Computed values

transition-state theory on r²SCAN+rVV10 predicts that the reaction O-H* + MoCp2H2 → O-MoH2(C5H5)* + CpH (MoCp2H2 = bis(cyclopentadienyl)dihydridomolybdenum) at a full inhibitor layer of acetylacetone (enol) (bound by Hacac + OH* → C5H7O2* + H2O; 3.6 per nm²) on a-Al2O3 with a surface OH coverage of 7.2 per nm² (1.11 nm² cell, gas at 10 Pa) (remark: not checked against measurements; from a constrained structure, not a true saddle; one patch of a glass that a learned potential made; the final products' energy is unknown; the slab has a lower form; with estimated vibrations) has a log10 of the net rate per site in s⁻¹, ignoring competing reactions (150 °C) of -50.6, a log10 of the net rate per site in s⁻¹, ignoring competing reactions (250 °C) of -41.1 and a log10 of the net rate per site in s⁻¹, ignoring competing reactions (350 °C) of -34.6.

transition-state theory on ωB97M-V//r²SCAN+rVV10 predicts that the reaction HfCp2Cl2 → HfC10H10Cl* + Cl* (HfCp2Cl2 = dichlorobis(cyclopentadienyl)hafnium) on amorphous Ta2O5 with 4.7 OH per nm² (1.27 nm² cell, gas at 10 Pa) (remark: r2SCAN+rVV10 missed its lab check on sticking probabilities; one patch of a glass that a learned potential made; other bonds change too; the product can fall back, so it assumes a further step that takes 1 s; the slab has a lower form; with estimated vibrations) has a log10 of the net rate per site in s⁻¹, ignoring competing reactions (150 °C) of 2.3, a log10 of the net rate per site in s⁻¹, ignoring competing reactions (250 °C) of 1.6, a log10 of the net rate per site in s⁻¹, ignoring competing reactions (350 °C) of -0.7 and a log10 of the net rate per site in s⁻¹, ignoring competing reactions (450 °C) of -2.6.